{"compound": "RbY₂InS₄", "space_group": "#187", "method": "PET-OMAD-S (machine-learned potential)", "formation energy [eV/atom]": -1.68}
{"compound": "Ba₂CrTeO₆", "space_group": "#225", "method": "LDA", "remark": "doubtful: it includes the strain energy of another functional's geometry", "formation energy [eV/atom]": -2.40}